Relaxed structures from a DFT study of Zn on Ga's site at the Ga core of the Lomer edge dislocation in GaP (F-43m)

They can include metastable forms and reference structures, such as a clean host or a free molecule. Learned potentials proposed many of the starting structures, and made any amorphous part.

The defect in the dipole's cell (Ga279P280Zn, net moment 1 μB), relaxed in r2SCAN:
560
Lattice="19.1433 -19.3605 -1.9294 19.1434 19.3605 1.9258 0 0 15.4207" pbc="T T T"
Ga 19.17 -17.301 -0.002
P 17.366 -15.868 -0.003
P 21.184 -15.92 -0.003
Ga 19.659 -11.771 -0.003
Ga 23.494 -11.805 -0.003
Ga 15.913 -11.669 -0.003
Ga 12.15 -11.506 -0.002
P 25.492 -10.457 -0.004
P 21.594 -10.389 -0.004
P 10.211 -10.252 -0.001
P 14.081 -10.26 -0.003
P 17.823 -10.335 -0.004
Ga 8.294 -6.411 0.001
Ga 12.125 -6.412 -0.002
Ga 15.878 -6.309 -0.004
Ga 19.598 -6.219 -0.002
Ga 23.45 -6.21 -0.001
Ga 27.375 -6.125 -0.003
Ga 31.321 -6.127 -0.003
P 10.213 -5.159 -0.001
P 6.458 -5.024 0.003
P 13.962 -5.019 -0.007
P 17.66 -4.841 -0.004
P 21.477 -4.831 -0.001
P 25.354 -4.77 -0.004
P 33.346 -4.772 -0.003
P 29.35 -4.657 -0.003
Ga 8.994 -1.187 -0.002
Ga 11.416 -1.186 -0.003
Ga 5.323 -0.789 0
Ga 15.097 -0.786 -0.008
Ga 1.468 -0.714 0
Ga 18.96 -0.744 -0.02
Ga 22.829 -0.674 -0.008
Ga 35.871 -0.67 -0.003
Ga 26.78 -0.577 -0.004
Ga 31.92 -0.576 -0.003
P 18.788 -18.647 1.926
Ga 21.397 -14.553 1.924
Ga 17.585 -14.508 1.925
P 23.407 -13.203 1.924
P 19.544 -13.14 1.924
P 15.838 -12.994 1.925
Ga 10.211 -8.962 1.927
Ga 14.073 -8.968 1.925
Ga 17.828 -8.996 1.924
Ga 21.601 -8.999 1.925
Ga 25.485 -9.027 1.925
Ga 29.348 -9.032 1.925
P 8.277 -7.701 1.928
P 12.147 -7.702 1.926
P 15.95 -7.625 1.924
P 19.693 -7.592 1.924
P 23.534 -7.617 1.925
P 27.417 -7.564 1.924
Ga 10.206 -3.881 1.927
Ga 6.573 -3.714 1.931
Ga 13.842 -3.712 1.921
Ga 17.473 -3.484 1.921
Ga 21.288 -3.457 1.924
Ga 25.221 -3.374 1.924
Ga 33.478 -3.374 1.925
Ga 29.347 -3.225 1.925
P 8.451 -2.43 1.924
P 11.964 -2.427 1.921
P 4.916 -2.127 1.927
P 15.502 -2.124 1.923
P 19.291 -2.064 1.93
P 23.146 -2.033 1.924
P 35.557 -2.033 1.924
P 27.152 -1.928 1.925
P 31.55 -1.928 1.925
Ga 7.861 1.835 1.926
Ga 12.555 1.831 1.925
Ga 3.886 2.014 1.927
Ga 16.532 2.003 1.919
Ga 20.392 2.049 1.92
Ga 24.176 2.116 1.924
Ga 34.529 2.119 1.924
Ga 27.702 2.574 1.924
Ga 31.002 2.574 1.925
P 10.206 2.985 1.927
P 5.99 3.33 1.926
P 14.426 3.326 1.927
P 18.377 3.435 1.926
P 22.195 3.49 1.926
P 25.759 3.771 1.925
P 32.945 3.771 1.924
P 29.352 4.121 1.925
Ga 8.267 7.417 1.927
Ga 12.143 7.416 1.928
Ga 16.064 7.548 1.927
Ga 19.9 7.582 1.927
Ga 23.65 7.69 1.927
Ga 27.415 7.855 1.925
P 10.206 8.883 1.927
P 14.066 8.901 1.927
P 17.964 8.967 1.928
P 21.737 9.021 1.928
P 25.484 9.102 1.927
Ga 23.683 13.05 1.929
Ga 16.107 13.149 1.927
Ga 19.963 13.136 1.927
P 18.088 14.532 1.927
P 21.899 14.519 1.927
Ga 15.877 -6.308 3.85
Ga 19.17 -17.301 3.853
P 17.366 -15.868 3.853
P 21.185 -15.92 3.852
Ga 19.659 -11.772 3.852
Ga 23.494 -11.807 3.852
Ga 15.912 -11.671 3.852
Ga 12.148 -11.507 3.854
P 25.493 -10.459 3.852
P 21.595 -10.39 3.852
P 10.21 -10.252 3.855
P 14.079 -10.262 3.852
P 17.822 -10.337 3.852
Ga 8.294 -6.412 3.857
Ga 12.125 -6.412 3.853
Ga 19.598 -6.222 3.852
Ga 23.452 -6.212 3.852
Ga 27.377 -6.127 3.852
Ga 31.322 -6.128 3.853
P 10.211 -5.16 3.853
P 6.459 -5.023 3.858
P 13.96 -5.019 3.85
P 17.662 -4.84 3.851
P 21.474 -4.83 3.852
P 25.356 -4.772 3.852
P 33.347 -4.772 3.853
P 29.351 -4.657 3.853
Ga 8.994 -1.187 3.851
Ga 11.417 -1.188 3.85
Ga 5.323 -0.789 3.854
Ga 15.097 -0.791 3.853
Ga 1.468 -0.714 3.855
Ga 18.952 -0.72 3.853
Ga 22.832 -0.674 3.853
Ga 35.871 -0.67 3.852
Ga 26.781 -0.577 3.853
Ga 31.92 -0.576 3.852
P 7.425 0.516 3.853
P 12.992 0.513 3.853
P 3.518 0.667 3.855
P 16.902 0.666 3.855
P 20.775 0.712 3.854
P 24.658 0.785 3.854
P 34.046 0.786 3.851
P 28.231 1.294 3.853
P 30.472 1.294 3.853
Ga 10.207 4.452 3.854
Ga 6.152 4.714 3.854
Ga 14.262 4.708 3.855
Ga 18.161 4.798 3.855
Ga 21.976 4.847 3.854
Ga 25.661 5.092 3.853
Ga 33.044 5.093 3.851
Ga 29.352 5.367 3.852
P 8.247 5.969 3.854
P 12.167 5.968 3.854
P 16.152 6.152 3.855
P 20.015 6.216 3.856
P 23.723 6.365 3.854
P 27.42 6.573 3.853
P 31.285 6.573 3.851
Ga 14.073 10.333 3.855
Ga 17.958 10.357 3.855
Ga 21.732 10.361 3.856
Ga 25.49 10.395 3.855
P 16.027 11.745 3.855
P 23.61 11.735 3.856
P 12.141 11.796 3.854
P 19.867 11.767 3.855
Ga 18.272 15.907 3.854
Ga 22.091 15.877 3.854
P 20.273 17.296 3.854
P 18.788 -18.647 5.781
Ga 21.397 -14.553 5.78
Ga 17.585 -14.507 5.78
P 23.406 -13.203 5.78
P 19.544 -13.139 5.78
P 15.838 -12.994 5.781
Ga 10.211 -8.962 5.782
Ga 14.073 -8.968 5.779
Ga 17.828 -8.996 5.778
Ga 21.601 -8.999 5.779
Ga 25.485 -9.027 5.779
Ga 29.349 -9.033 5.78
P 8.276 -7.702 5.784
P 12.147 -7.702 5.781
P 15.949 -7.625 5.777
P 19.693 -7.592 5.779
P 23.534 -7.617 5.779
P 27.417 -7.564 5.78
Ga 10.206 -3.882 5.78
Ga 6.573 -3.713 5.786
Ga 13.843 -3.711 5.778
Ga 17.474 -3.484 5.781
Ga 21.288 -3.457 5.78
Ga 25.221 -3.374 5.781
Ga 33.478 -3.374 5.78
Ga 29.347 -3.225 5.78
P 8.452 -2.43 5.777
P 11.963 -2.428 5.778
P 4.916 -2.127 5.782
P 15.503 -2.124 5.783
P 19.291 -2.064 5.776
P 23.146 -2.033 5.782
P 35.557 -2.033 5.78
P 27.152 -1.928 5.781
P 31.55 -1.928 5.78
Ga 7.862 1.834 5.781
Ga 12.555 1.83 5.782
Ga 3.886 2.014 5.782
Ga 16.533 2.002 5.791
Ga 20.392 2.05 5.787
Ga 24.176 2.116 5.783
Ga 34.529 2.119 5.779
Ga 27.702 2.574 5.781
Ga 31.002 2.574 5.78
P 10.206 2.985 5.781
P 5.99 3.33 5.781
P 14.426 3.326 5.784
P 18.377 3.435 5.785
P 22.195 3.49 5.783
P 25.759 3.771 5.781
P 32.945 3.771 5.779
P 29.352 4.122 5.78
Ga 8.268 7.416 5.781
Ga 12.143 7.416 5.781
Ga 16.064 7.548 5.784
Ga 19.9 7.582 5.784
Ga 23.65 7.689 5.782
Ga 27.414 7.855 5.781
P 10.206 8.883 5.781
P 14.066 8.901 5.782
P 17.964 8.967 5.783
P 21.737 9.021 5.783
P 25.483 9.102 5.782
Ga 16.107 13.149 5.782
Ga 19.963 13.137 5.782
Ga 23.684 13.051 5.784
P 18.089 14.532 5.782
P 21.899 14.519 5.782
Ga 19.17 -17.301 7.708
P 17.366 -15.868 7.708
P 21.184 -15.92 7.708
Ga 19.658 -11.771 7.707
Ga 23.493 -11.805 7.707
Ga 15.912 -11.669 7.708
Ga 12.149 -11.506 7.709
P 25.491 -10.457 7.708
P 21.594 -10.388 7.707
P 10.211 -10.252 7.71
P 14.08 -10.26 7.708
P 17.822 -10.335 7.707
Ga 8.294 -6.412 7.711
Ga 12.126 -6.412 7.708
Ga 15.878 -6.309 7.704
Ga 19.598 -6.219 7.705
Ga 23.45 -6.211 7.705
Ga 27.375 -6.125 7.708
Ga 31.321 -6.127 7.708
P 10.212 -5.16 7.708
P 6.459 -5.023 7.712
P 13.961 -5.019 7.707
P 17.66 -4.841 7.707
P 21.477 -4.832 7.705
P 25.354 -4.771 7.709
P 33.346 -4.772 7.708
P 29.35 -4.657 7.708
Ga 8.993 -1.19 7.706
Ga 11.42 -1.191 7.707
Ga 5.323 -0.789 7.71
Ga 15.099 -0.786 7.715
Ga 1.468 -0.714 7.71
Ga 18.96 -0.745 7.726
Ga 22.828 -0.673 7.715
Ga 35.871 -0.67 7.707
Ga 26.78 -0.576 7.709
Ga 31.92 -0.576 7.708
P 7.426 0.515 7.709
P 12.989 0.516 7.711
P 3.519 0.667 7.71
P 16.907 0.667 7.721
P 20.772 0.708 7.712
P 24.657 0.784 7.71
P 34.046 0.786 7.707
P 28.231 1.294 7.708
P 30.472 1.295 7.708
Ga 10.203 4.455 7.708
Ga 6.151 4.715 7.709
Ga 14.255 4.714 7.71
Ga 18.161 4.794 7.718
Ga 21.976 4.848 7.712
Ga 25.66 5.091 7.71
Ga 33.045 5.093 7.707
Ga 29.352 5.367 7.708
P 8.245 5.971 7.709
P 12.162 5.972 7.708
P 16.151 6.151 7.711
P 20.014 6.215 7.711
P 23.724 6.366 7.709
P 27.42 6.573 7.709
P 31.285 6.573 7.707
Ga 14.072 10.332 7.71
Ga 17.958 10.357 7.711
Ga 21.732 10.361 7.711
Ga 25.49 10.394 7.71
P 16.027 11.745 7.71
P 23.61 11.735 7.711
P 12.141 11.796 7.71
P 19.867 11.767 7.71
Ga 18.272 15.907 7.709
Ga 22.091 15.877 7.709
P 20.273 17.296 7.709
P 18.788 -18.647 9.636
Ga 21.397 -14.552 9.635
Ga 17.585 -14.507 9.635
P 23.406 -13.202 9.635
P 19.544 -13.139 9.635
P 15.838 -12.994 9.636
Ga 10.211 -8.961 9.637
Ga 14.075 -8.966 9.636
Ga 17.83 -8.993 9.634
Ga 21.6 -8.995 9.635
Ga 25.482 -9.023 9.636
Ga 29.348 -9.032 9.635
P 8.277 -7.701 9.639
P 12.148 -7.702 9.636
P 15.951 -7.622 9.634
P 19.693 -7.587 9.636
P 23.531 -7.611 9.636
P 27.416 -7.563 9.636
Ga 10.209 -3.883 9.635
Ga 6.572 -3.714 9.641
Ga 13.848 -3.709 9.634
Ga 17.493 -3.466 9.63
Ga 21.26 -3.442 9.622
Ga 25.211 -3.368 9.636
Ga 33.477 -3.373 9.635
Ga 29.344 -3.224 9.635
P 8.453 -2.432 9.632
P 11.966 -2.425 9.636
P 4.916 -2.127 9.638
P 15.505 -2.118 9.642
P 19.301 -2.054 9.65
P 23.137 -2.033 9.641
P 35.557 -2.033 9.635
P 27.15 -1.929 9.636
P 31.549 -1.928 9.635
Ga 7.861 1.835 9.636
Ga 12.544 1.837 9.637
Ga 3.886 2.014 9.638
Ga 24.173 2.115 9.641
Ga 34.529 2.119 9.634
Ga 27.702 2.573 9.637
Ga 31.002 2.575 9.635
P 10.2 2.989 9.636
P 5.99 3.33 9.637
P 14.412 3.335 9.635
P 18.375 3.426 9.641
P 22.192 3.489 9.635
P 25.758 3.77 9.636
P 32.945 3.772 9.635
P 29.352 4.121 9.636
Ga 8.267 7.417 9.637
Ga 12.142 7.417 9.637
Ga 16.063 7.548 9.639
Ga 19.9 7.581 9.639
Ga 23.65 7.688 9.638
Ga 27.414 7.855 9.637
P 10.205 8.883 9.637
P 14.065 8.901 9.637
P 17.964 8.966 9.638
P 21.737 9.021 9.638
P 25.483 9.101 9.638
Ga 16.107 13.149 9.637
Ga 19.963 13.136 9.638
Ga 23.684 13.051 9.638
P 18.089 14.532 9.637
P 21.899 14.52 9.637
Ga 16.51 2.008 9.658
Ga 20.396 2.032 9.662
Ga 19.17 -17.301 11.563
P 17.366 -15.868 11.563
P 21.184 -15.92 11.563
Ga 19.659 -11.77 11.562
Ga 23.493 -11.804 11.562
Ga 15.913 -11.669 11.563
Ga 12.15 -11.506 11.564
P 25.491 -10.456 11.563
P 21.594 -10.387 11.562
P 10.211 -10.252 11.565
P 14.081 -10.26 11.563
P 17.823 -10.334 11.562
Ga 8.295 -6.41 11.566
Ga 12.127 -6.412 11.563
Ga 15.885 -6.302 11.56
Ga 19.598 -6.211 11.562
Ga 23.44 -6.2 11.562
Ga 27.373 -6.124 11.563
Ga 31.32 -6.127 11.563
P 10.214 -5.158 11.564
P 6.458 -5.022 11.568
P 13.963 -5.019 11.56
P 17.664 -4.829 11.562
P 21.469 -4.814 11.563
P 25.352 -4.769 11.563
P 33.346 -4.772 11.563
P 29.349 -4.657 11.563
Ga 8.988 -1.195 11.564
Ga 11.414 -1.193 11.563
Ga 5.323 -0.789 11.566
Ga 15.093 -0.76 11.563
Ga 1.468 -0.714 11.566
Zn 18.907 -0.708 11.562
Ga 22.804 -0.654 11.563
Ga 35.871 -0.67 11.562
Ga 26.778 -0.575 11.563
Ga 31.92 -0.576 11.563
P 7.426 0.515 11.564
P 12.971 0.522 11.564
P 3.518 0.667 11.566
P 16.891 0.687 11.566
P 20.765 0.691 11.565
P 24.659 0.778 11.564
P 34.047 0.786 11.562
P 28.233 1.292 11.563
P 30.474 1.295 11.563
Ga 10.202 4.455 11.565
Ga 6.151 4.715 11.564
Ga 14.254 4.714 11.565
Ga 18.16 4.792 11.566
Ga 21.975 4.843 11.565
Ga 25.66 5.091 11.564
Ga 33.045 5.093 11.562
Ga 29.352 5.367 11.563
P 8.244 5.971 11.565
P 12.161 5.973 11.565
P 16.15 6.151 11.566
P 20.014 6.213 11.566
P 23.722 6.364 11.565
P 27.419 6.573 11.564
P 31.285 6.573 11.562
Ga 14.072 10.333 11.565
Ga 17.958 10.357 11.565
Ga 21.733 10.361 11.566
Ga 25.49 10.395 11.565
P 16.027 11.745 11.565
P 23.61 11.735 11.566
P 12.14 11.796 11.565
P 19.867 11.767 11.565
Ga 18.272 15.907 11.565
Ga 22.091 15.877 11.565
P 20.272 17.296 11.564
P 18.788 -18.647 13.491
Ga 21.397 -14.552 13.49
Ga 17.585 -14.507 13.49
P 23.406 -13.202 13.49
P 19.544 -13.139 13.49
P 15.838 -12.994 13.491
Ga 10.211 -8.961 13.492
Ga 14.076 -8.966 13.49
Ga 17.83 -8.993 13.489
Ga 21.6 -8.995 13.49
Ga 25.482 -9.023 13.49
Ga 29.348 -9.032 13.491
P 8.277 -7.7 13.493
P 12.148 -7.702 13.491
P 15.952 -7.622 13.487
P 19.693 -7.587 13.489
P 23.531 -7.611 13.489
P 27.416 -7.563 13.49
Ga 10.208 -3.881 13.493
Ga 6.572 -3.715 13.497
Ga 13.846 -3.71 13.486
Ga 17.492 -3.465 13.493
Ga 21.261 -3.441 13.502
Ga 25.211 -3.368 13.489
Ga 33.477 -3.373 13.49
Ga 29.344 -3.224 13.49
P 8.451 -2.432 13.493
P 11.967 -2.424 13.49
P 4.916 -2.127 13.493
P 15.504 -2.118 13.485
P 19.3 -2.054 13.478
P 23.138 -2.033 13.486
P 35.557 -2.033 13.49
P 27.15 -1.929 13.49
P 31.549 -1.928 13.49
Ga 7.86 1.835 13.492
Ga 12.544 1.838 13.492
Ga 3.886 2.014 13.493
Ga 16.509 2.01 13.473
Ga 20.397 2.034 13.467
Ga 24.173 2.115 13.487
Ga 34.529 2.119 13.489
Ga 27.702 2.573 13.489
Ga 31.002 2.575 13.49
P 10.2 2.989 13.493
P 5.989 3.33 13.491
P 14.412 3.336 13.497
P 18.375 3.426 13.492
P 22.192 3.49 13.496
P 25.758 3.769 13.491
P 32.945 3.772 13.49
P 29.352 4.121 13.49
Ga 8.266 7.418 13.492
Ga 12.142 7.417 13.493
Ga 16.063 7.548 13.492
Ga 19.9 7.581 13.492
Ga 23.65 7.689 13.492
Ga 27.414 7.855 13.491
P 10.205 8.884 13.493
P 14.065 8.901 13.493
P 17.964 8.966 13.493
P 21.737 9.021 13.493
P 25.483 9.102 13.492
Ga 16.107 13.149 13.492
Ga 19.963 13.136 13.492
Ga 23.684 13.051 13.494
P 18.088 14.532 13.492
P 21.899 14.519 13.492
P 7.425 0.516 15.419
P 12.99 0.517 15.417
P 3.518 0.666 15.421
P 16.906 0.667 15.41
P 20.773 0.709 15.416
P 24.657 0.784 15.418
P 34.046 0.786 15.417
P 28.231 1.293 15.418
P 30.472 1.294 15.418
Ga 10.204 4.455 15.421
Ga 6.151 4.715 15.419
Ga 14.255 4.715 15.421
Ga 18.161 4.795 15.413
Ga 21.976 4.849 15.418
Ga 25.66 5.091 15.418
Ga 33.045 5.093 15.417
Ga 29.353 5.367 15.418
P 8.245 5.971 15.42
P 12.162 5.973 15.422
P 16.151 6.152 15.42
P 20.015 6.215 15.421
P 23.724 6.367 15.421
P 27.42 6.573 15.419
P 31.285 6.573 15.417
Ga 14.072 10.333 15.42
Ga 17.958 10.357 15.42
Ga 21.732 10.361 15.42
Ga 25.49 10.395 15.419
P 16.027 11.745 15.42
P 23.61 11.735 15.421
P 12.14 11.796 15.42
P 19.867 11.767 15.42
Ga 18.272 15.907 15.42
Ga 22.091 15.877 15.42
P 20.272 17.296 15.419
